{"formula": "As in place of Si at the Σ = 5 (210) symmetric tilt grain boundary (tilt axis [001]) in fluorite NiSi2", "case": "area per solute atom of 1.30 nm²", "xc": "RPBE", "remark": "not checked against measurements", "segregation energy from a substitutional site in bulk NiSi2 (negative if bound) (most stable site) [eV]": -0.52}